Computed values

B3N2P (space group Cm) | TPSS | computed band gap 1.13 eV
TiSi$_2$C$_3$ (space group P3m1), under biaxial strain of -2.25% in the (0001) plane, other dimensions fixed | HSE06 hybrid DFT | computed band gap 1.79 eV